Calculated properties

InSe (R3m), -0.75% equibiaxial strain in (0001) / PBE+D3(BJ) / a-axis length: 3.997 Å / unit cell dimension c: 24.95 Å / crystal density: 5.594 g/cm^3 / mean NN distance: 2.649 Å / shortest Se nearest-neighbour distance: 2.648 Å / d$_{max}$ from Se to its first coordination shell: 2.649 Å [experimental value: unstrained InSe (rhombohedral, R3m): a = 4 Å (X-ray diffraction), density 5.59 g/cm³]
HfNbTi2Si4 (Pmmm), at 7.5 GPa / DFT-r2SCAN / a-axis length: 3.595 Å / length of lattice vector b: 4.366 Å / unit cell dimension c: 7.525 Å / crystal density: 6.741 g/cm^3 / mean NN distance: 2.575 Å / shortest Si nearest-neighbour distance: 2.541 Å
ordered Hf$_{0.25}$Ti$_{0.75}$Si$_{0.75}$Ge$_{0.25}$ (Pm), -0.8% equibiaxial strain in (010) / DFT-PBEsol / a-axis length: 5.027 Å / length of lattice vector b: 3.707 Å / unit cell dimension c: 6.559 Å / crystal density: 6.509 g/cm^3 / mean NN distance: 2.514 Å / shortest Hf nearest-neighbour distance: 2.590 Å
CuCdPI (Pmm2), at a pressure of 1 GPa / DFT-r2SCAN / a-axis length: 3.757 Å / length of lattice vector b: 4.256 Å / unit cell dimension c: 6.454 Å / crystal density: 5.371 g/cm^3 / mean NN distance: 2.415 Å / mean Cd-site bond distance (CN = 2): 2.483 Å